* cubic GaAs, Ga on the As site next to Ga on the As site, charge 0, spin 1, about Cs symmetry, nucleus: As with 4 Ga at 2.44 to 2.46 Å, 4.11 Å from the atom with the most spin, mean of 2 alike: DD-PBE0 on HSE06 geometries (remark: the ground state is unsure) C$_Q$(⁷⁵As) 14.8 MHz, Voronoi spin population of the atom 0.038 electrons